Computed values

rev-vdW-DF2 predicts that the band of the Si-O stretch of O bonded to Hf and Si (mixed with the Hf-O stretch of O bonded to Hf and Si; one mode per cell) at the reacting site before the step O-HfI3* + H → O-HfI2* + HI (earlier: HfI4 binds at O-H and loses I as HI) on α-cristobalite SiO2(101) with 4.9 single silanols per nm² (1.6 nm² cell) has a mean internuclear distance r of the bonds taking part in the stretch of 1.633 Å.